Computed values

We ran r²SCAN on ZnNb₃ (space group Pm-3n) and found that its C11 is 295 GPa, its C12 is 103 GPa and its C44 is 37.4 GPa.
We ran r2SCAN+rVV10 on NiPS₄ (space group P-1) and found that its C45 is -11.8 GPa, its C46 is -12.0 GPa and its C56 is 4.3 GPa.
When Mn₁₃Ge₂ (space group P-1) is calculated with r²SCAN, the C44 is 65.1 GPa, the C55 is 66.1 GPa, the C66 is 35.3 GPa, the C14 is -12.4 GPa, the C15 is -11.2 GPa and the C16 is -2.9 GPa.
We ran r2SCAN+rVV10 on CaSb₂Te₄ (space group R-3m) and found that its C11 is 71.5 GPa, its C12 is 19.6 GPa, its C13 is 20.2 GPa, its C33 is 38.4 GPa, its C44 is 22.2 GPa and its C14 is 10.4 GPa.
We ran r²SCAN on Ga₄Sr₅ (space group C2/m) and found that its C44 is 23.9 GPa, its C55 is 18.5 GPa, its C66 is 22.9 GPa, its C15 is -4.0 GPa, its C25 is 5.2 GPa and its C35 is -14.0 GPa.
We ran r2SCAN+rVV10 on La4SbTe3 (space group I4/mmm) and found that its C11 is 153 GPa, its C12 is 14.2 GPa, its C13 is 13.8 GPa, its C33 is 150 GPa, its C44 is 15.0 GPa and its C66 is 15.2 GPa.
We ran r²SCAN on Sc2WMn3 (space group C2/m) and found that its C11 is 134 GPa, its C12 is 38.6 GPa, its C13 is 46.4 GPa, its C22 is 154 GPa, its C23 is 49.2 GPa and its C33 is 162 GPa.
When BiCrS2 (space group R-3m) is calculated with r²SCAN, the C11 is 125 GPa, the C12 is 49.6 GPa, the C13 is 34.1 GPa, the C33 is 222 GPa, the C44 is 8.0 GPa and the C14 is 1.5 GPa.
We ran r2SCAN+rVV10 on BaP₃ (space group P2₁/c) and found that its C46 is 4.2 GPa.
We ran r²SCAN on CoIrS4 (space group P21/c) and found that its C46 is 0.4 GPa.
We ran r2SCAN+rVV10 on Bi₂Ba₃ (space group I-42d) and found that its C11 is 49.2 GPa, its C12 is 9.7 GPa, its C13 is 11.5 GPa, its C33 is 50.3 GPa, its C44 is 12.8 GPa and its C66 is 11.4 GPa.
When C₃H₁₀ClN₃S (space group P-1) is calculated with r2SCAN+rVV10, the C24 is 1.1 GPa, the C25 is -1.0 GPa, the C26 is -2.1 GPa, the C34 is 0.8 GPa, the C35 is 5.3 GPa and the C36 is -0.2 GPa.
We ran r²SCAN on Ga₂Zn₅Sr₅ (space group C2/m) and found that its C46 is -3.8 GPa.
When Ag₃Y₃Ge₂Si (space group P-62m) is calculated with r²SCAN, the C11 is 161 GPa, the C12 is 52.3 GPa, the C13 is 59.4 GPa, the C33 is 168 GPa and the C44 is 67.6 GPa.
We ran r²SCAN on Pt₄CaSi₂ (space group P4₂/mnm) and found that its C11 is 236 GPa, its C12 is 150 GPa, its C13 is 156 GPa, its C33 is 257 GPa, its C44 is 61.9 GPa and its C66 is 77.2 GPa.
We ran r²SCAN on InCu₄Zr (space group F-43m) and found that its C11 is 168 GPa, its C12 is 126 GPa and its C44 is 70.1 GPa.